The reaction [C4H9O3P]H* + Mo(NtBu)2(NMe2)2 → [C4H9O3P]Mo(NtBu)2(NMe2)* + HNMe2 (Mo(NtBu)2(NMe2)2 = bis(tert-butylimido)bis(dimethylamido)molybdenum) at a full inhibitor layer of butylphosphonic acid (bound by BuPO3H2 + OH* → PC4H10O3* + H2O; 5.4 per nm²) on OH-terminated amorphous Al₂O₃ (7.2 OH nm⁻²) (1.11 nm² of surface per supercell) was studied in rev-vdW-DF2//r2SCAN+rVV10 (remark: not checked against measurements; a chelated product may be lower; one patch of a glass that a learned potential made; the reference layer relaxed to a lower form; the slab has a lower form), where its reaction energy before product desorption, relative to the separated reactants equals 0.19 eV and its ΔE, separated reactants → separated products equals 0.45 eV.

Within RPBE//r2SCAN+rVV10, the reaction H* + H* → H2(g) (recombinative desorption) at the two atoms of one dimer (Ge-H and Ge-H) on otherwise clean Ge(001)-2×1 (2.56 nm² cell) (remark: not checked against measurements; other bonds change too; the surface rearranged as it relaxed) is found to have an E_rxn to fully separated products of 0.68 eV, a reaction energy, final state = products on the surface before desorption of 0.71 eV and an E_des of the gaseous product of -0.03 eV.

the reaction SiFCH3* → SiCH3* + F* on Si-terminated C54-TiSi2(111) was studied in RPBE//rev-vdW-DF2 (remark: not checked against measurements), where its reaction energy E_rxn, non-interacting separate adsorbates equals 0.23 eV.

Within RPBE//rev-vdW-DF2, the elementary step *RhF₆ + *AlH₃ → *RhF₅ + *AlH₃F on the Rh(111) surface (remark: this method puts whole depositions too far uphill) is found to have a reaction energy E_rxn, non-interacting separate adsorbates of -3.01 eV.

Ru(CH₃NC(CH₃)NCH₂)* → Ru* + CH₃NC(CH₃)NCH₂* on Ru(101̄1) was studied in r2SCAN+rVV10//rev-vdW-DF2 (remark: this method puts whole depositions too far uphill), where its reaction energy E_rxn, non-interacting separate adsorbates equals -0.35 eV.

The reaction Mo(NMe2)3* + H2 → MoH(NMe2)2* + HNMe2 on amorphous Si3N4 with 4.3 NH2 and 4.3 NH per nm², carrying the product of N-H* + Mo(NMe2)4 → N-Mo(NMe2)3* + HNMe2 (1.16 nm² of surface per supercell) was studied in optB88-vdW//r2SCAN+rVV10 (remark: not checked against measurements; a structure isn't fully relaxed; its edge-sharing tetrahedra may be unusually reactive; one patch of a glass that a learned potential made; the reference surface relaxed to a lower form; the slab has a lower form), where its reaction energy before product desorption, relative to the separated reactants equals 0.47 eV, its ΔE, separated reactants → separated products equals 1.08 eV and its product desorption energy equals 0.62 eV.

Within r2SCAN+rVV10, the reaction Hf-O + H2O → Hf-OH + H-O of one molecule with one Hf-O bond in non-crystalline HfO₂ (one typical site with d(Hf–O) = 2.2 Å, CN(attacked Hf) = 6 O, CN(leaving O) = 4 Hf, ∠Hf–O–Hf = 99°, 102° and 105° to this bond) (remark: this method missed its lab check on reaction energies; a learned potential made the glass; other bonds change too; the search is unsure in glasses with a metal; the attacked bond doesn't fully break) is found to have an overall reaction energy from the free gas molecule and guest-free glass to the product (negative if downhill) of 1.01 eV.

Within r2SCAN+rVV10//rev-vdW-DF2, the reaction Co(CO)* → Co* + CO* on Co/Si-terminated CoSi(100) precovered with 9.4 SiCl per nm² (1.17 nm² cell) (remark: this method puts whole depositions too far uphill; the layer rearranges into a higher form than its reference, and a lower one may exist; the slab's lower magnetic state isn't used) is found to have a reaction energy E_rxn, non-interacting separate adsorbates of 0.05 eV.

CH₂OH* → CHOH* + H* on the Si-terminated (101̄1) surface of hexagonal MoSi₂ was studied in RPBE//rev-vdW-DF2 (remark: not checked against measurements; the surface itself rearranges), where its reaction energy E_rxn, non-interacting separate adsorbates equals -0.05 eV.

Within RPBE//r2SCAN+rVV10, the etch step *IrO2 + *O → IrO3(g) (the Ir is an adatom, and takes O from the terrace) on O-covered Ir(111) (1.0 O atoms per nm² on the terrace) (periodic surface cell, 1.02 nm² in area) (remark: not checked against measurements; the open-shell product is less sure) is found to have an energy of reaction with the products at infinite separation of 2.33 eV and a desorption energy (E_des) of the gas-phase product of 1.42 eV.

The reaction O-AlMe2* + OH → O-AlMe(OH)* + Me (ligand's substitution by a radical; following O-H* + AlMe3 → O-AlMe2* + CH4; the grafted Al is bonded to one O and one OH of the surface) on α-cristobalite SiO₂(101) at a hydroxyl coverage of 4.9 nm⁻² (one OH per silanol Si) (simulation box cross-sectional area: 1.63 nm2) was studied in HSE06-D3(BJ)//r2SCAN+rVV10 with a CCSD(T) cluster correction (remark: not checked against measurements), where its E(separated products) − E(separated reactants) equals -2.30 eV, its E(adsorbed products before desorption) − E(separated reactants) equals -2.49 eV and its desorption energy E_des of the gaseous product equals 0.19 eV.

Within r2SCAN+rVV10, the reaction RuO4 → RuO3* + O* at a full inhibitor layer of trichloro(propyl)silane (bound by Si(nPr)Cl3 → SiC3H7Cl2* + Cl*; 2.0 per nm²) on clean copper (111) surface (1.48 nm² of surface per supercell) (remark: not checked against measurements; the inhibitors move aside, over an unknown barrier) is found to have a reaction energy before product desorption, relative to the separated reactants of -4.08 eV.

The reaction [C4H9S]* + GaMe3 → Me* + [C4H9S]GaMe2 (GaMe3 = trimethylgallium) at a full inhibitor layer of butanethiol (bound by BuSH → C4H9S* + ½ H2; 5.9 per nm²) on clean molybdenum (110) surface (1.54 nm² of surface per supercell) was studied in rev-vdW-DF2//r2SCAN+rVV10 (remark: not checked against measurements; other bonds change too), where its reaction energy before product desorption, relative to the separated reactants equals 1.94 eV and its ΔE, separated reactants → separated products equals 2.66 eV.

Within rev-vdW-DF2, the reaction NH* → H* + N* on Si-terminated TiSi(210) (axes b < c < a) (remark: not checked against measurements) is found to have a reaction energy E_rxn, non-interacting separate adsorbates of 0.33 eV.

the elementary step HCN* + * → CH* + N* on θ-CuAl₂(001) with Al termination was studied in rev-vdW-DF2 (remark: not checked against measurements; the surface itself rearranges), where its reaction energy E_rxn, non-interacting separate adsorbates equals -1.43 eV.

the elementary step C₂H₅* + * → CH₃* + CH₂* on Co(0001) was studied in RPBE//rev-vdW-DF2 (remark: not checked against measurements), where its reaction energy E_rxn, non-interacting separate adsorbates equals 0.23 eV.